Computed values

According to PBEsol+D3(BJ), Al3GaGe4Se4 in Pm (remark: doubtful: it includes the strain energy of another functional's geometry) has a ΔH_mix relative to GaGeSe (R-3m) and AlGeSe (R-3m) of -1.751 meV atom⁻¹.
According to PBEsol+D3(BJ), GaAlGe2Se2 in P2/m, monoclinic (remark: doubtful: it includes the strain energy of another functional's geometry) has a ΔH_mix relative to GaGeSe (R-3m) and AlGeSe (R-3m) of -2.908 meV atom⁻¹.